Computed values

Crystal, Symmetry, Theory, Remark, Highest optical phonon frequency at Γ [1/cm]
ordered AlAs₀.₂Sb₀.₈, I4̄, SevenNet-0+D3(BJ) (machine-learned potential), without LO-TO splitting, 304
CoNi₂Si, F4̄3m, HSE06, without LO-TO splitting, 308